Within DFT (PBEsol), FePtNi2 (space group Pmm2) is found to have a calculated density of 12.81 g/cm³, a ⟨d_NN⟩ of 2.501 angstrom, a unit cell dimension a of 3.606 angstrom, a b-axis length of 3.660 angstrom, a c-axis length of 7.236 angstrom and a mean Pt–neighbor distance (12 nearest neighbors) of 2.602 angstrom.